Calculated properties

At the MACE-MPA-0+D3(BJ) (machine-learned potential) level, RbAuSe2O8 [P-1] shows a formation energy of -0.90 eV atom⁻¹. According to r2SCAN, orthorhombic SnHf₂SiO₈ [Cmm2] (remark: doubtful: two programs disagree under PBEsol) has an average κL at 300 K of 10.36 W/m-K and a directionally averaged lattice thermal conductivity at 300 K without isotope scattering of 10.43 W/m-K. At the PBEsol level, ScAlSi [I41md] shows a calculated band gap of 0.00 eV. At the HSE06 level, Ge2BiSbTe5 [Cm] shows a formation energy of -0.08 eV atom⁻¹. At the MS-PBEl level, triclinic Al₅Ge₃ [P1] (on the lattice of Si5Ge3) shows an average DOS within approximately ±0.2 eV of the Fermi level of 0.472 states/eV per atom. According to HSE06, rhombohedral In₄Te₃ [R3̄m] has an average DOS within approximately ±0.2 eV of the Fermi level of 0.408 states/eV per atom. At the r2SCAN level, tetragonal SnCdAgNaO₄ [I4̄] shows a formation energy of -1.24 eV atom⁻¹. According to LDA, cubic RhTi₂ [Fd3̄m] has a formation energy of -0.08 eV atom⁻¹. According to GFN1-xTB (tight binding), rhombohedral Al₄InP₄As [R3m] (+2% uniaxial strain along [1-100], other dimensions held) has an E_strained − E_unstrained of 3.133 meV atom⁻¹ and a uniaxial normal stress (compression negative) of 2.211 GPa. According to PET-MAD-S 1.6 (machine-learned potential), Co3Si [P63/mmc] (+2.4% uniaxial strain along [0001]) has a mean atomic volume of 10.2 A^3/atom. At the r2SCAN level, tetragonal Zn₂MgBeS₄ [P4̄2m] (-0.5% biaxial strain in the (100) plane) (remark: without LO-TO splitting) shows a highest optical phonon frequency at Γ of 487 cm⁻¹. At the PET-OMAD-S (machine-learned potential) level, tetragonal AgPt₄Cd₃ [I4/mmm] shows a lowest zone-center optical phonon frequency (negative if imaginary) of 73.04 cm⁻¹.